Relaxed structures from a DFT study of Al(Me-amd)I2 adsorbed on Al-terminated NiAl(100)

They can include metastable forms and reference structures, such as a clean host or a free molecule. Learned potentials proposed many of the starting structures, and made any amorphous part.

A slab (Al49C4H9I2N2Ni36), relaxed in rev-vdW-DF2 with the first 48 atoms held:
102
Lattice="10.3862 0 0 -3.9947 9.5872 0 0 0 27.5" pbc="T T F"
Al 1.997 0.4 6
Al 5.992 1.198 6
Al -0.399 1.997 6
Al 3.595 2.796 6
Al 7.59 3.595 6
Al 1.198 4.394 6
Al 5.193 5.193 6
Al -1.198 5.992 6
Al 2.796 6.791 6
Al 6.791 7.59 6
Al 0.399 8.389 6
Al 4.394 9.188 6
Ni 0 0 7.44
Ni 3.995 0.799 7.44
Ni 7.989 1.598 7.44
Ni 1.598 2.397 7.44
Ni 5.593 3.196 7.44
Ni -0.799 3.995 7.44
Ni 3.196 4.794 7.44
Ni 7.19 5.593 7.44
Ni 0.799 6.392 7.44
Ni 4.794 7.19 7.44
Ni -1.598 7.989 7.44
Ni 2.397 8.788 7.44
Al 1.997 0.4 8.881
Al 5.992 1.198 8.881
Al -0.399 1.997 8.881
Al 3.595 2.796 8.881
Al 7.59 3.595 8.881
Al 1.198 4.394 8.881
Al 5.193 5.193 8.881
Al -1.198 5.992 8.881
Al 2.796 6.791 8.881
Al 6.791 7.59 8.881
Al 0.399 8.389 8.881
Al 4.394 9.188 8.881
Ni 0 0 10.321
Ni 3.995 0.799 10.321
Ni 7.989 1.598 10.321
Ni 1.598 2.397 10.321
Ni 5.593 3.196 10.321
Ni -0.799 3.995 10.321
Ni 3.196 4.794 10.321
Ni 7.19 5.593 10.321
Ni 0.799 6.392 10.321
Ni 4.794 7.19 10.321
Ni -1.598 7.989 10.321
Ni 2.397 8.788 10.321
Al 5.98 1.203 11.729
Al 0.404 8.399 11.733
Al 4.398 9.17 11.745
Al 1.963 0.387 11.766
Al -0.376 1.997 11.755
Al 3.58 2.796 11.758
Al 7.581 3.613 11.753
Al 1.19 4.397 11.769
Al 5.201 5.238 11.778
Al -1.198 5.972 11.762
Al 2.829 6.776 11.754
Al 6.802 7.574 11.799
Ni 8.014 1.599 13.12
Ni 3.903 0.784 13.226
Ni 5.57 3.264 13.21
Ni -0.843 3.94 13.243
Ni 3.198 4.757 13.247
Ni 0.829 6.455 13.191
Ni -1.521 7.945 13.218
Ni 2.42 8.745 13.202
Ni 10.306 0.003 13.255
Ni 1.592 2.414 13.306
Ni 7.236 5.541 13.348
Ni 4.83 7.292 13.367
Al 5.901 1.192 14.397
Al 1.949 0.348 14.572
Al 3.594 2.781 14.648
Al 1.17 4.453 14.579
Al 5.193 5.225 14.586
Al -1.129 5.959 14.579
Al 2.808 6.77 14.573
Al 6.882 7.608 14.622
Al 0.426 8.412 14.626
Al -0.374 2.001 14.652
Al 7.583 3.464 14.683
Al 4.328 9.317 14.698
C 9.175 1.84 16.535
N 8.454 0.473 16.587
N 7.994 2.836 16.583
Al 6.703 1.361 16.695
I 3.989 3.182 17.304
H -1.452 4.624 17.312
I 0.854 8.189 17.281
H 5.992 8.75 17.327
H 7.163 4.54 17.492
H 4.313 8.176 17.508
H 0.58 1.292 17.606
H 0.243 3.021 17.607
C 8.091 3.952 17.55
C 4.959 9.065 17.562
C -0.232 2.031 17.678
H 8.207 3.601 18.587
H 4.936 9.44 18.596
H -0.687 1.942 18.681

A slab (Al49C4H9I2N2Ni36), relaxed in rev-vdW-DF2 with the first 48 atoms held:
102
Lattice="10.3862 0 0 -3.9947 9.5872 0 0 0 27.5" pbc="T T F"
Al 1.997 0.4 6
Al 5.992 1.198 6
Al -0.399 1.997 6
Al 3.595 2.796 6
Al 7.59 3.595 6
Al 1.198 4.394 6
Al 5.193 5.193 6
Al -1.198 5.992 6
Al 2.796 6.791 6
Al 6.791 7.59 6
Al 0.399 8.389 6
Al 4.394 9.188 6
Ni 0 0 7.44
Ni 3.995 0.799 7.44
Ni 7.989 1.598 7.44
Ni 1.598 2.397 7.44
Ni 5.593 3.196 7.44
Ni -0.799 3.995 7.44
Ni 3.196 4.794 7.44
Ni 7.19 5.593 7.44
Ni 0.799 6.392 7.44
Ni 4.794 7.19 7.44
Ni -1.598 7.989 7.44
Ni 2.397 8.788 7.44
Al 1.997 0.4 8.881
Al 5.992 1.198 8.881
Al -0.399 1.997 8.881
Al 3.595 2.796 8.881
Al 7.59 3.595 8.881
Al 1.198 4.394 8.881
Al 5.193 5.193 8.881
Al -1.198 5.992 8.881
Al 2.796 6.791 8.881
Al 6.791 7.59 8.881
Al 0.399 8.389 8.881
Al 4.394 9.188 8.881
Ni 0 0 10.321
Ni 3.995 0.799 10.321
Ni 7.989 1.598 10.321
Ni 1.598 2.397 10.321
Ni 5.593 3.196 10.321
Ni -0.799 3.995 10.321
Ni 3.196 4.794 10.321
Ni 7.19 5.593 10.321
Ni 0.799 6.392 10.321
Ni 4.794 7.19 10.321
Ni -1.598 7.989 10.321
Ni 2.397 8.788 10.321
Al -1.205 5.997 11.731
Al 2.845 6.772 11.728
Al 6.777 7.586 11.748
Al 0.394 8.415 11.722
Al 4.387 9.182 11.743
Al 1.983 0.456 11.77
Al 5.975 1.188 11.781
Al -0.42 2.033 11.775
Al 3.6 2.791 11.807
Al 7.585 3.571 11.807
Al 1.215 4.38 11.755
Al 5.21 5.146 11.793
Ni 0.849 6.426 13.042
Ni -1.592 8.03 13.136
Ni 10.332 0.059 13.186
Ni 2.38 8.73 13.196
Ni 3.994 0.756 13.281
Ni 7.894 1.508 13.309
Ni -0.741 4.105 13.275
Ni 3.176 4.795 13.29
Ni 7.245 5.576 13.269
Ni 4.809 7.145 13.284
Ni 1.543 2.511 13.35
Ni 5.627 3.03 13.395
Al 6.825 7.63 14.518
Al 1.939 0.415 14.573
Al -0.461 2.05 14.574
Al 3.569 2.78 14.64
Al 7.645 3.565 14.637
Al 5.238 5.13 14.571
Al -1.168 6.079 14.553
Al 2.809 6.798 14.598
Al 0.327 8.29 14.602
Al 4.431 9.15 14.578
Al 1.189 4.574 14.726
Al 5.92 0.991 14.832
N -0.168 6.887 16.051
C 0.961 5.946 16.417
N 2.258 6.787 16.523
H -1.707 8.121 16.814
Al 2.133 8.796 16.927
H 3.325 5.022 17.087
H 4.249 6.534 17.235
C -1.024 7.342 17.187
I 4.867 9.307 17.284
C 3.257 6.086 17.375
H -0.333 4.67 17.563
H -1.639 6.519 17.584
C 0.636 5.178 17.696
H 1.374 4.39 17.889
H -0.438 7.775 18.007
H 2.994 6.152 18.443
H 0.571 5.815 18.595
I 1.476 9.183 19.39
